Calculated properties

crystal & space group & case & functional & remark & result \\
\hline
TiMoS2Se2 & P3m1 & neutral Mo vacancy, 24-atom cell & r2SCAN+D3(BJ) & doubtful: the cell, or its vacuum, may be too small for this result & density of electronic states g(E) within roughly 0.4 eV on either side of the Fermi level 0.429 states/eV per atom \\
Ta$_{4}$Pt$_{4}$Si$_{3}$Ge & #6 & - & HSE06 & - & density of electronic states g(E) within roughly 0.4 eV on either side of the Fermi level 0.359 states/eV per atom; enthalpy of mixing ΔH$_{mix}$ from the Pnma end members TaPtSi and TaPtGe -5.406 meV atom⁻¹ \\
C15 TiCo$_{2}$ & #227 & La dopant on a Ti site (La$_{\mathrm{Ti}}$), 1 in 8 & SOGGA & - & density of electronic states g(E) within roughly 0.4 eV on either side of the Fermi level 1.345 states/eV per atom \\
K$_{2}$BC$_{3}$N$_{3}$ & #43 & O dopant on a N site (O$_{\mathrm{N}}$) (5-fold site), 1 in 12 & HSE06 & - & energy of substitution -0.67 eV \\
ZnCd$_{5}$Se$_{3}$Te$_{3}$ & #6 & - & PBEsol & - & bulk modulus B 47 GPa \\
YbNiAl & P-62m & (10-10) surface, 11.4 Å film & HSE06 & doubtful: it includes the strain energy of another functional's geometry & γ$_{surf}$ 1.08 J m⁻² \\
PtPd$_{3}$Au$_{2}$ & #123 & - & PBEsol & - & E$_{form}$ -0.05 eV/atom \\
La18Ir3CoNi2 & P-1 & - & PBEsol & - & average volume per atom 32.6 Å3/atom \\